Simulation summary

Q: What does r2SCAN molecular dynamics give for one impact of a neutral 25 eV Cl atom on clean Si(100)-p(2×2) with buckled dimers (at normal incidence, aiming point 0.1 Å from the highest Si atom, line of incidence 0.10 Å from surface Si and 1.82 Å from Si at a depth of 1.4 Å, substrate at 0 K, depths relative to the highest substrate atom, positive into the substrate) (remark: one trajectory, not a mean)?
A: The r(projectile–nearest atom) at t = 0.8 fs is 3.77 angstrom, the r(projectile–nearest atom) at t = 6.1 fs is 3.14 angstrom, the r(projectile–nearest atom) at t = 11.3 fs is 2.50 angstrom, the r(projectile–nearest atom) at t = 16.4 fs is 1.86 angstrom, the r(projectile–nearest atom) at t = 22.2 fs is 1.39 angstrom and the r(projectile–nearest atom) at t = 23.3 fs is 1.42 angstrom.

Task: estimate the r2SCAN molecular dynamics result for one impact of a neutral 15 eV He atom on clean W(100) surface (incidence along the surface normal, impact parameter 1.36 Å with respect to first-layer W and 1.23 Å with respect to W at 1.5 Å depth, surface temperature 0 K, depth counted downward from the top host atom) (remark: one trajectory, not a mean).
Answer: r(projectile–nearest atom) at t = 16.3 fs 1.32 angstrom, r(projectile–nearest atom) at t = 17.7 fs 1.22 angstrom, r(projectile–nearest atom) at t = 27.6 fs 1.42 angstrom, r(projectile–nearest atom) at t = 36.8 fs 1.83 angstrom, r(projectile–nearest atom) at t = 42.1 fs 2.23 angstrom and r(projectile–nearest atom) at t = 49.8 fs 3.73 angstrom

Task: estimate the r2SCAN molecular dynamics result for one impact of a neutral 6.8 eV Xe atom on bare Pt(111) (incident at 45° from the normal, on a line that passes 0.88 Å from Pt at the top and 1.29 Å from Pt at the top, slab at 0 K, depths below the host's highest atom, negative above it) (remark: one trajectory, not a mean).
Answer: r(projectile–nearest atom) at t = 119.5 fs 2.14 angstrom, r(projectile–nearest atom) at t = 143 fs 2.46 angstrom, r(projectile–nearest atom) at t = 202.8 fs 3.42 angstrom, r(projectile–nearest atom) at t = 232.1 fs 3.62 angstrom, r(projectile–nearest atom) at t = 261.4 fs 3.93 angstrom and r(projectile–nearest atom) at t = 320.4 fs 4.79 angstrom